formula	symmetry	case	method	remark	result
Si3N4 on the polar faces of GaN	-	Ga atom (bonded to 3 N at 1.86 to 1.88 Å; 0.0 Å from the defect's centre; 1.1 Å into the GaN from the interface at the Ga face (0001) of GaN) at a Ga dangling bond (backed by three N) (charge +1; 1.1 Å into the GaN from the interface at the Ga face (0001) of GaN) in a stack	HSE06	one small model of the interface	ground-state IAO charge of Ga 0.93 e
O-vacancy defect in an a-In-Ga-O film composition of In:Ga = 1:5 (atomic)	-	realization no. 2 of the 180-atom cell, electron chemical potential at the CBM, atomic reference ½O<sub>2</sub>	r2SCAN	a learned potential made the glass; not checked against measurements	combined formation (lowest) and long-range migration energy, E<sub>f</sub> + E<sub>b</sub>, in the +2 charge state 4.25 eV
non-polar orthorhombic (Pbcn) HfO2 with Ce on 6.25% of the cation sites	-	clamped to the polar phase's (001) plane at -1% biaxial strain, in its own lowest orientation, one quasi-random Hf30Ce2O64 cell	r2SCAN+rVV10	not checked against measurements	computed E<sub>g</sub> (counting any defect levels) 2.5 eV
BuOH adsorbed on TiN(111), with a full layer of O in the places of the next N, and H on one O in three	-	molecular adsorption, coverage 1.08 nm⁻²	r2SCAN+rVV10	an idealized termination	Bader net charge on the adsorbed molecule or its fragments 0.04 e; work function change upon adsorption 0.04 eV
scission of surface-bound SiBr(CH<sub>3</sub>)<sub>3</sub> into surface-bound SiBr(CH<sub>3</sub>)<sub>2</sub> and CH<sub>3</sub> on Mo(110)	-	-	harmonic transition-state theory on rev-vdW-DF2	this method missed its lab check on barriers; the path may rise further; only an estimate, as no saddle converged; further bonds break past the saddle	log10(k<sub>f</sub>/s⁻¹) at 200 °C 6.1; log10(k<sub>f</sub>/s⁻¹) at 300 °C 7.4; log10(k<sub>f</sub>/s⁻¹) at 400 °C 8.2; log10 of the reactive sticking probability at 300 °C -1.8
tetragonal (P42/nmc) HfO2 with Te on 3.12% of the cation sites	-	stress-free, one quasi-random Hf31TeO64 cell	HSE06 on r2SCAN+rVV10 geometries	not checked against measurements	computed E<sub>g</sub> (counting any defect levels) 5.2 eV
gaseous IrO2F2	-	name: difluorodioxoiridium	binary-encounter-Bethe (BEB) theory on Hartree-Fock orbitals with an ωB97M-V threshold	not checked against measurements; its ionization threshold is unsure; Hartree-Fock's electronic state may differ from DFT's	total cross section for ionization by electron impact at 100 eV 8.09 Å²; total cross section for ionization by electron impact at 200 eV 7.44 Å²; total cross section for ionization by electron impact at 500 eV 4.92 Å²; total cross section for ionization by electron impact at 1000 eV 3.13 Å²
Cu (111), bare	-	reaction CH3O3S* + H2 → MeSO3H + H* at a full inhibitor layer of methanesulfonic acid (bound by MeSO3H → CH3SO3* + ½ H2; 5.4 per nm²), supercell area 1.48 nm², p<sub>gas</sub> = 10 Pa	transition-state theory on r2SCAN+rVV10	this method missed its lab check on layers' densities and losses	E<sub>a</sub>(from adsorbed state, 250 °C) in the Arrhenius rate law 0.53 eV; log10 of the frequency factor for reaction of the adsorbed molecule in s⁻¹ at 250 °C 12.4; log10 of the first-order rate constant for reaction of the adsorbed species, in s⁻¹, at 250 °C 7.3; log10 of the reverse rate constant in s⁻¹ at 250 °C 5.1; Arrhenius activation energy for desorption of the gaseous product at 250 °C 1.01 eV; log10 A (s⁻¹) for desorption of the gaseous product at 250 °C 18.8
Ru (0001), bare	-	methoxo(methyl)bis(methylcyclopentadienyl)hafnium adsorbed on a full inhibitor layer of butanethiol (bound by BuSH → C4H9S* + ½ H2; 5.7 per nm²), 1.57 nm² periodic slab model	r2SCAN+rVV10	not checked against measurements	molecular adsorption energy (negative if bound) -0.59 eV
non-crystalline Ga-Zn oxide of metal composition Ga:Zn = 1:1	-	O atom (neighbours Ga at 1.85 Å (which has 4 O), Ga at 1.87 Å (4 O), Zn at 2.00 Å (3 O), Zn at 2.43 Å (4 O); 3.48 Å from the defect) at an O vacancy (charge 0; the missing O was bonded to 2 Ga and 1 Zn; nearest metals Ga at 1.4 Å, Zn at 1.8 Å, Ga at 2.1 Å, Ga at 3.3 Å and Zn at 3.3 Å)	HSE06 ΔSCF on r2SCAN geometries	not checked against measurements; a learned potential made the glass	core-electron binding energy shift ΔCEBE of O 1s from the O mean in the defect-free film 0.24 eV
interstitial B at the Σ5 (310)[001] symmetric tilt grain boundary in CsCl-type RuAl	-	one solute atom per 0.84 nm²	PBEsol	not checked against measurements	Rice-Wang embrittlement energy per solute atom, signed negative for embrittlers and positive for cohesion enhancers, solute at its lowest-energy site on either fracture surface 0.08 eV
amorphous In-Ga-Zn oxide (In:Ga:Zn = 3:1:2)	-	Ga atom (neighbours O at 1.85, 1.87 and 1.89 Å; nearest metal Zn at 2.89 Å; 1.78 Å from the defect) with the most spin in its sphere at an O vacancy holding one H (charge 0; as H on metal; the missing O was bonded to 3 In and 1 Ga; nearest metals Zn at 1.7 Å, Ga at 1.8 Å, In at 2.5 Å, Zn at 2.9 Å and Zn at 3.5 Å)	HSE06 on r2SCAN geometries	not checked against measurements; a learned potential made the glass; this method's Ga and In couplings were 30 to 70% too small in two measured radicals; the isotropic part lacks core polarization; this form is never the stable one in HSE06	⁶⁹Ga Fermi-contact hyperfine constant 1611 MHz; principal hyperfine parameter A<sub>ii</sub>(⁶⁹Ga), smallest by absolute value 1545 MHz; ⁶⁹Ga hyperfine principal value (intermediate in magnitude) 1546 MHz; largest-magnitude principal value of the ⁶⁹Ga hyperfine tensor 1742 MHz
substitutional F impurity at a lattice site 1.9 Å beneath the (100) surface of Pd	-	-	rev-vdW-DF2	metastable, as the impurity lies over 1 eV lower away from the site	perpendicular height of fluorine measured from the outermost atoms of the clean surface -2.23 Å; off-site displacement of F 0.30 Å; distance from the fluorine atom to its nearest palladium neighbor 2.56 Å; Bader net atomic charge Q(F) -0.66 e; largest shift in a host atom's position 0.08 Å
VN	P-6m2	Al migration by the vacancy mechanism, on V's site, paired with a vacancy of V	optB86b-vdW on r2SCAN geometries	not checked against measurements; a structure wasn't relaxed in its final electronic state	solute–vacancy binding enthalpy at 0 K (positive when the pair is bound) 0.53 eV
Zr(NMe2)4 adsorbed on hydroxylated rutile SnO2(110), with 4.7 terminal OH and 4.7 bridging OH per nm²	-	coverage 0.78 per nm², intact	RPBE-D3//r2SCAN+rVV10	not checked against measurements; the gap nearly closes, so it's sensitive to the cell and method; depends on the slab's thickness; at best metastable, as a reacted form is lower in r2SCAN+rVV10	adsorption energy, defined as E(adsorbate/surface) − E(surface) − E(free adsorbate) -1.18 eV
an adatom of Au on the Se face on free-standing monolayer WSSe (Janus 2H)	-	-	r2SCAN+rVV10+SOC	such values missed their lab check	charge-state transition level (+/0) referenced to the VBM -0.24 eV; charge-state transition level (+/0) under the CBM 1.82 eV; vacuum-referenced (+1/0) charge transition level -5.67 eV; charge-state transition level (0/-) referenced to the VBM 1.19 eV; charge-state transition level (0/-) under the CBM 0.39 eV; vacuum-referenced (0/-1) charge transition level -4.24 eV
metathesis reaction MoF<sub>6</sub> + AlH<sub>3</sub> → MoHF<sub>5</sub> + AlH<sub>2</sub>F in the gas phase	-	-	ωB97M-V//ωB97X-D3(BJ)	not checked against measurements	H(TS) − ΣH(isolated starting reactants) at 298 K for step 1 of 2 on the singlet path -3.9 kJ/mol
As-substituted W(100) (one host atom replaced in the top layer)	-	-	rev-vdW-DF2	this method missed its lab check on pure metals; metastable, as the impurity lies lower away from the site	substitutional incorporation energy (As source: gaseous AsH<sub>3</sub> minus 3/2 H<sub>2</sub>, W sink: crystalline W) -2.65 eV; segregation energy ΔE<sub>seg</sub> referenced to a like site 4.6 Å beneath the surface (negative values favour this site) -3.91 eV
amorphous HfO<sub>2</sub> surface bearing 6.7 OH groups per nm²	-	reaction C5H13O3Si* + H2 → C5H14O3Si + H* at a full inhibitor layer of trimethoxy(propyl)silane (bound by Si(nPr)(OMe)3 + H* → SiC5H13O2* + CH4O; 2.5 per nm²), 1.19 nm² periodic slab model	r2SCAN+rVV10	this method missed its lab check on layers' densities and losses; a higher saddle may lie on the way; an approximate top, which may be no true saddle; an unconfirmed saddle; one patch of a glass that a learned potential made; the reference surface relaxed to a lower form; the saddle may be that of another motion	transition-state energy relative to the adsorbed state 1.61 eV; transition-state level, with the zero of energy at the separated reactants 1.56 eV
Al(CH<sub>3</sub>)<sub>2</sub>Cl<sub>2</sub>(a) → Al(CH<sub>3</sub>)Cl<sub>2</sub>(a) + CH<sub>3</sub>(a), NiAl(110), Al/Ni termination	-	-	r2SCAN+rVV10//rev-vdW-DF2	this method puts whole depositions too far uphill	reaction energy E<sub>rxn</sub>, non-interacting separate adsorbates -0.54 eV
4H-SiC	P63mc	Si on C's site next to interstitial H, 4H polytype, charge 0, spin 1/2, on the hexagonal site of C, about Cs symmetry, nucleus: Si with 1 H at 1.84 Å, 3 C at 1.87 to 1.88 Å and 1 Si at 2.18 Å, 1.84 Å from the atom with the most spin	DD-PBE0 on HSE06 geometries	this charge is never the stable one; the isotropic part lacks core polarization	isotropic hyperfine interaction with the ²⁹Si nucleus -113 MHz; ²⁹Si anisotropic HFCC A<sub>aniso</sub> (A∥ = A<sub>iso</sub> + 2A_aniso) -10.9 MHz
gaseous Mo(EtCp)H2	-	name: (ethylcyclopentadienyl)dihydridomolybdenum	ωB97M-V//ωB97X-D3(BJ)	a ground state's spin is unsure	Mo 4d contribution to the orbital occupied by the extra electron at the optimized anion geometry 70 %; C 2p contribution to the orbital occupied by the extra electron at the optimized anion geometry 25 %; fraction of the excess-electron orbital not spanned by the occupied free-atom shells at the anion equilibrium geometry 4 %; root-mean-square orbital radius r<sub>rms</sub> of the excess electron (relaxed anion) 1.8 Å
amorphous InGaZnO4	-	O atom (neighbours Ga at 1.81 Å (which has 4 O), Ga at 1.94 Å (5 O), In at 2.07 Å (5 O)), defect-free, quenched sample 6, 1 eV broadening, energy scale calibrated to ZnO's measured peak	LAK with a full core hole on r2SCAN geometries	not checked against measurements; a learned potential made the glass	σ<sub>peak</sub> (O K-edge absorption, 1st of 4 peaks) 1.02 Mb; σ<sub>peak</sub> (O K-edge, 2nd of 4 peaks) 0.68 Mb; O K-edge XANES peak cross-section (peak 3 of 4) 0.72 Mb; oxygen K-edge X-ray absorption cross section at peak 4 of 4 0.54 Mb
zincblende Si<sub>0.5</sub>Ge<sub>0.5</sub>	-	Ge vacancy neighboring a F interstitial, chemically ordered alloy, spin-1 defect in charge state -1 with nearly Cs symmetry	DD-PBE0 on HSE06 geometries	-	total spin population on the F atoms 0.05 electrons; total spin population on the Ge atoms 1.25 electrons; total spin population on the Si atoms 0.71 electrons
the aqueous cleavage of the Si-C bond of Si(NH2)3-CH2SiH3 (a cluster model of SiCN) by water	-	3 further explicit waters, in pure water, associative path	r2SCAN-D4/SMD//B3LYP-D4	this method missed its lab check	Gibbs free energy of the reactant complex relative to the separated reactants at 25 °C 0.6 kJ/mol; G(TS1) − G(separated reactants) for Si–O formation at 25 °C 62.5 kJ/mol; Gibbs energy change from the separated reactants to the first intermediate (adduct) at 25 °C -14.1 kJ/mol; G(TS2) − G(separated reactants) at 25 °C (TS2: Si–O formation + 2 H transfers) 69.2 kJ/mol; relative Gibbs energy of the adduct INT2 (25 °C, separated reactants as zero) 1.5 kJ/mol; Gibbs energy of the third transition state relative to the separated reactants (Si-C breaks and H transfer, 25 °C) 90.6 kJ/mol
Ga dangling bond (backed by two As and one O) with added Cl near the interface of Al2O3 on cation-terminated In0.5Ga0.5As(001)	-	In<sub>0.5</sub>Ga<sub>0.5</sub>As side, 0.4 Å from interface 1, i.e. the upper (001) face of In<sub>0.5</sub>Ga<sub>0.5</sub>As with cation termination meeting Al<sub>2</sub>O<sub>3</sub>	HISS	one site in one model; shallow levels aren't counted; a lower structure may be missing	defect charge q stable over the whole In<sub>0.5</sub>Ga<sub>0.5</sub>As bandgap 0.00 e
β2(2×4) reconstruction of otherwise bare GaAs(001)	-	reaction AsH3(g) + CH3* → AsH2* + CH4(g) (exchange with a surface group; the molecule's H atom bonds to the surface group's C atom, and the rest of the molecule stays on the surface) at a surface Ga atom at the trench's edge, adjacent As-H group, surface supercell of 2.55 nm²	ωB97M-V//r2SCAN+rVV10	not checked against measurements	pre-reaction adsorption energy, negative when bound -0.67 eV; reaction energy after desorption of the gaseous product, relative to the separated reactants -0.16 eV; reaction energy ΔE, separated reactants → adsorbed products (before desorption) -0.47 eV; E<sub>des</sub> of the gaseous product 0.30 eV
gaseous TeCl(NCO)	-	name: chloro(isocyanato)tellurium	binary-encounter-Bethe (BEB) theory on Hartree-Fock orbitals with an ωB97M-V threshold	not checked against measurements	total electron ionization (EI) cross-section maximum 11.3 Å²; position of the maximum in the electron ionisation cross-section 74 eV
hydroxylated alpha-Al<sub>2</sub>O<sub>3</sub> (0001) surface with 15.3 bridging OH groups per square nanometre	-	reaction O-H* + O-Hf(OH)3* → (O)2Hf(OH)2* + H2O (condensation; following O-H* + HfCl4 → O-HfCl3* + HCl and then O-HfCl3* + H2O → O-HfCl2(OH)* + HCl and then O-HfCl2(OH)* + H2O → O-HfCl(OH)2* + HCl and then O-HfCl(OH)2* + H2O → O-Hf(OH)3* + HCl; the grafted Hf is bonded to one O and two OH of the surface), 1.37 nm² simulation cell	RPBE//r2SCAN+rVV10	not checked against measurements	reaction energy including product desorption 1.11 eV; reaction energy to separated products at the most favorable site found 0.88 eV; reaction energy to the adsorbed products, before desorption 0.31 eV; E<sub>des</sub> of the gaseous product 0.80 eV
metathesis reaction Ga(CH<sub>3</sub>)<sub>3</sub> + SiH<sub>2</sub>Cl<sub>2</sub> → GaH(CH<sub>3</sub>)<sub>2</sub> + SiHCl<sub>2</sub>CH<sub>3</sub> in the gas phase	-	-	r2SCAN-D4//ωB97X-D3(BJ)	not checked against measurements	activation enthalpy at 298 K relative to the separated reactants on the singlet surface 69.1 kJ/mol
CF<sub>4</sub> adsorbed on bare rutile-phase TiO<sub>2</sub>(110)	-	molecular adsorption, coverage 0.87 nm⁻²	r2SCAN+rVV10	-	Bader net charge on the adsorbed molecule or its fragments -0.01 e; adsorption-induced vacuum level shift -0.31 eV
a single Ni adatom on bare tetragonal W2N(001), of the β-Mo2N type	-	unreacted with the surface	RPBE	the same calculation in r2SCAN+rVV10 missed its lab check; rests on an intact structure that is metastable against reacting with the surface; the surface is metastable, as it has a lower form	−E<sub>ads</sub>, relative to the free atom (positive for stable adsorption) 3.91 eV